DFT results

TaNb2MoS8 (Cm), neutral Ta interstitial, 24-atom cell by HSE06+D3(BJ) (remark: doubtful: the cells may differ in a second way, such as a distortion that only some of them made, so their differences needn't come from the stated change) => DOS within ~0.4 eV of EF 0.283 states/eV per atom
La₄PtPd₃ (Pmm2), In replacing Pd (site 2 of 3), dopant: In, 16.7% by PBEsol => DOS within ~0.4 eV of EF 0.787 states/eV per atom
MgPd2 (Pnma) by r2SCAN+SOC => DOS within ~0.4 eV of EF 0.320 states/eV per atom
GdAl₂Si₂ (P3̄m1) by HSE06 => DOS within ~0.4 eV of EF 0.265 states/eV per atom, near-EF spin polarization 9.34 %, maximum spin magnetic moment on a single atom 7.136 Bohr magnetons